Crystal, Case, Method, Remark, Result
alpha-quartz SiO₂, "interstitial F diffusion, path: the lowest for long-range travel along one line, charge -1", r2SCAN, not checked against measurements, migration barrier 0.25 eV
amorphous Si3N4 with 4.3 NH2 and 4.3 NH per nm², "reaction NH2* + Hthd → thd* + NH3 (Hthd = 2,2,6,6-tetramethyl-3,5-heptanedione (enol)), 2.33 nm² cell", r2SCAN+rVV10, one patch of a glass that a learned potential made; the slab has a lower form, lower bound on the transition state's imaginary frequency 137 cm-1; zero-point correction to the transition-state energy (relative to the separated reactants) 0.05 eV